At the PET-OMat-S (machine-learned potential) level, CoAuSi4 in R-3m, #166 shows an energy of formation of -0.1 eV/atom. At the r2SCAN+D3(BJ)-ATM level, NaLi3H4 in Pm-3m, #221 shows an energy of formation of -0.4 eV/atom. According to SevenNet-l3i5 (machine-learned potential), Pb2Zr2Se5S in Pm, #6 (remark: doubtful: it includes the strain energy of another functional's geometry) has an energy of formation of -0.9 eV/atom. According to SevenNet-0 (machine-learned potential), Sc2AlGaSiO8 in Cm has an energy of formation of -2.8 eV/atom. According to PBEsol, TaW3 in Cmmm, #65 has an energy of formation of -0.1 eV/atom. According to SCAN, Ti3Co2NiSi3 in Amm2, #38 (remark: doubtful: it includes the strain energy of another functional's geometry) has an energy of formation of -0.8 eV/atom. At the rev-vdW-DF2 level, an isolated sheet of Mo2Te3S in Cm, #8 (1 layer) shows an energy of formation of -0.3 eV/atom. At the SCAN level, an isolated sheet of SnPt2S3Se3 in Cm, #8 (1 layer) (remark: doubtful: it includes the strain energy of another functional's geometry) shows an energy of formation of -0.5 eV/atom. According to r2SCAN+D3(BJ), HfSnSe2Te2 in Pm has an energy of formation of -0.7 eV/atom. At the MACE-MPA-0 (machine-learned potential) level, Cs3Sb2Br9 (caesium antimony bromide) in P-3m1, #164 shows an energy of formation of -1.4 eV/atom. According to RPBE, GeSiO4 in I41md, #109 has an energy of formation of -1.8 eV/atom. According to PBE, Cd9ZnHg2S12 in Cm (remark: doubtful: it includes the strain energy of another functional's geometry) has an energy of formation of -0.6 eV/atom. According to LAK, Ge3Si3N8 in C2, #5 (remark: doubtful: it includes the strain energy of another functional's geometry) has an energy of formation of -0.6 eV/atom. According to LDA, HfZrTa2Te8 in P2/m, #10 (remark: doubtful: it includes the strain energy of another functional's geometry) has an energy of formation of -0.6 eV/atom. At the PET-OMat-S (machine-learned potential) level, Hg2ZnTe3 in Imm2, #44 shows an energy of formation of -0.3 eV/atom. At the PET-OMat-S (machine-learned potential) level, TiTaNbMo3 in Cmm2, #35 shows an energy of formation of -0.1 eV/atom. According to PET-MAD-S 1.6+D3(BJ) (machine-learned potential), an isolated sheet of SnPtS4 in P2/m, #10 (1 layer) has an energy of formation of -0.5 eV/atom. According to r2SCAN+rVV10, TaW2ZrSe5S3 in Pm, #6 (remark: doubtful: it includes the strain energy of another functional's geometry) has an energy of formation of -0.9 eV/atom. At the PBEsol level, MnVSi2 in P21, #4 shows an energy of formation of -0.5 eV/atom. At the AM05 level, wurtzite AlP in P63mc (remark: doubtful: it includes the strain energy of another functional's geometry) shows an energy of formation of -0.5 eV/atom. Measurements on AlP (F-43m) find a formation enthalpy of -39.8 kcal/mol, or -0.863 eV/atom (298 K). According to RPBE, Ni2Cu3 in R-3m (remark: doubtful: it includes the strain energy of another functional's geometry) has an energy of formation of 0.0 eV/atom. According to optB88-vdW, Cd6SeS5 in Cm (remark: doubtful: it includes the strain energy of another functional's geometry) has an energy of formation of -0.7 eV/atom. According to r2SCAN+D3(BJ), BeBrCl in Ima2, #46 has an energy of formation of -1.5 eV/atom. According to PET-MAD-S 1.6+D3(BJ) (machine-learned potential), Al4P2AsSb in Pmm2, #25 has an energy of formation of -0.5 eV/atom.